- tetragonal ZrH₂: PET-OMat-S (machine-learned potential) bulk elastic modulus 131 GPa [observed: bulk modulus = 125 GPa]
- PbSrHf₂O₆ (No. 123): SevenNet-0 (machine-learned potential) bulk elastic modulus 167 GPa